{"formula": "amorphous In-Ga-Zn oxide (In:Ga:Zn = 1:1:2)", "case": "O atom (bonded to 1 Ga and 2 Zn; 2.87 Å from the defect) at an O vacancy (charge +2; the missing O was bonded to 1 Ga and 3 Zn; nearest metals Zn at 1.7 Å, Zn at 2.4 Å, Ga at 2.4 Å, Zn at 3.0 Å and Ga at 3.3 Å)", "xc": "HSE06 on r2SCAN geometries", "remark": "such values missed their lab check; a learned potential made the glass; includes a lasting rearrangement of the glass", "electric quadrupole coupling constant C_Q of the O-17 nucleus [MHz]": 4.70}
{"formula": "[Sr(C10H12N2O8)(H2O)3]²⁻ dissolved in water", "case": "tricapped trigonal prismatic, singlet, ligand bound by 2 amine N and 4 carboxyl O; ligand, in any protonation state: ethylenediaminetetraacetate", "xc": "B3LYP-D4/C-PCM with 12 explicit outer waters", "dav(Sr–O_carboxyl) [angstrom]": 2.584, "average Sr–N(amine) bond length [angstrom]": 2.844, "mean strontium–oxygen distance for inner-sphere water ligands [angstrom]": 2.798, "number of solute–H···OH₂ hydrogen bonds to the outer waters": 6, "number of HOH···solute hydrogen bonds from the outer waters": 11}
{"formula": "bare Pt(111) slab", "case": "O atom (in C12H9Co2O6; bonded to C; O-C 1.17 Å; one of 4 alike) of reacted dicobalt hexacarbonyl tert-butylacetylene (split into C12H9Co2O6 (on Pt) and H (on Pt)), adsorbed at an areal density of 0.94/nm²", "xc": "r2SCAN ΔSCF on r2SCAN+rVV10 geometries", "remark": "its lab check passed, but had no case like this; other products may be lower", "BE(O 1s) relative to the Fermi edge with single-line experimental calibration [eV]": 531.02}
{"formula": "(Mg, Ti)-codoped w-GaN with Mg on 16.7% and Ti on 16.7% of cation sites", "case": "film orientation (0001), +2% biaxial strain, single quasi-random Ga32Mg8Ti8N48 supercell, lowest unconstrained path located for switching 48 formula units", "xc": "PBEsol", "remark": "not checked against measurements", "activation barrier for ferroelectric switching [meV per formula unit]": 71.1}
{"formula": "F out-diffusion at the Mo/Si-terminated tetragonal MoSi2(110) surface", "case": "the most weakly bound atom of an adsorbed layer of 9.3 F atoms/nm² (5 per cell), with the others left on the surface, from its most stable site 2.15 to 4.3 Å deep to that on the surface", "xc": "RPBE on rescaled rev-vdW-DF2 geometries", "remark": "not checked against measurements; metastable, as a structure with a displaced host atom lies lower; a lower route may have been missed; the saddle leads to a state with another adatom moved; not the effective barrier, as the route passes a lower minimum that would trap the atom", "energy of the saddle point relative to the starting site, without zero-point energy [eV]": -0.02}
{"formula": "Si vacancy with added 2 H near the interface of pseudomorphic Si0.75Ge0.25 on Si(001)", "case": "3.4 Å from interface 1 on the Si0.75Ge0.25 side", "xc": "HSE06", "remark": "one site in one model", "total spin magnetization in charge state -1 [μ_B]": 1, "Hirshfeld spin moment of the Si atom carrying the most spin, charge state -1 [μ_B]": 0.22}
{"formula": "ordered Hf0.5Zr0.5O2", "sg": "#7", "case": "Ga-on-Hf substitution next to a C-on-O substitution, polar orthorhombic phase, Hf and Zr in alternate (001) planes, charge +3, at a 3-fold site of O, C1 symmetry, local vibrational mode: the 3rd highest of 4", "xc": "r2SCAN", "remark": "its lab check passed, but had no case like this; the structure may be metastable in r2SCAN", "Δω_harm (¹²C→¹³C at defect C) [1/cm]": -21.0}
{"formula": "a-InGaO (In:Ga = 3:1)", "case": "In atom (bonded to 4 O; 3.63 Å from the defect) at an O vacancy holding one H (charge +1; as H on metal; the missing O was bonded to 3 In and 1 Ga; nearest metals In at 2.1 Å, In at 2.1 Å, Ga at 2.4 Å, In at 2.6 Å and In at 3.6 Å)", "xc": "r2SCAN", "remark": "such values missed their lab check, which had only other elements; a learned potential made the glass", "¹¹⁵In nuclear quadrupole coupling constant (C_Q) [MHz]": 229, "EFG tensor asymmetry": 0.57}